* amorphous In-Ga oxide (In:Ga = 3:1), O atom (bonded to 2 In and 2 Ga; 3.97 Å from the defect) at an O vacancy (charge +2; the missing O was bonded to 3 In and 1 Ga; nearest metals In at 1.9 Å, In at 2.2 Å, Ga at 2.4 Å, In at 2.6 Å and In at 3.3 Å): DFT (r2SCAN) (remark: not checked against measurements; a learned potential made the glass; without the cell's charged background, about 0.2 eV higher per unit of positive charge; with the core hole its sign may differ) initial-state oxygen 1s core-electron binding energy minus its mean value in the film without defects 0.86 eV, initial-state contribution to the O 1s binding energy shift, referenced to the same atom with no defect present 0.66 eV
* reduction half-reaction of [Cu(C$_3$H$_6$NO$_2$)(H$_2$O)$_4$]⁺ in aqueous solution, [Cu(C$_3$H$_6$NO$_2$)(H$_2$O)$_4$]⁺ + e⁻ → [Cu(C$_3$H$_6$NO$_2$)(H$_2$O)] + 3 H$_2$O, ligand, in any protonation state: β-alaninate: r²SCAN-D4/SMD//B3LYP-D4 with no outer waters and a literature proton hydration energy (remark: the same calculation in ωB97M-V/SMD missed its lab check; the method's mean absolute error on like measurements is 0.26 V) E° vs SHE -0.13 V